DFT results

Within r²SCAN+rVV10, La3AlCrSe7 in P1 is found to have a ΔE_hull of 0.0 meV/atom, a cohesive energy of 5.09 eV/atom and a density of 5.69 g/cm^3.